Calculated properties

orthorhombic Ca6N2AsP [#31]; rev-vdW-DF2 (remark: doubtful: it includes the strain energy of another functional's geometry); energy of mixing ΔE_mix (reference states: Ca3NAs and Ca3NP, both in space group Pnma): 2.120 meV per atom
monoclinic Ca12N4AsP3 [#6]; rev-vdW-DF2 (remark: doubtful: it includes the strain energy of another functional's geometry); energy of mixing ΔE_mix (reference states: Ca3NAs and Ca3NP, both in space group Pnma): 1.637 meV per atom